DFT results

According to r2SCAN+U, a chemically disordered alloy of FexIn1−xPO4 (x = 0.25) (space group #63) has a mean nearest-neighbour Fe–O distance of 2.06 Å and a mean nearest-neighbour In–O distance of 2.17 Å.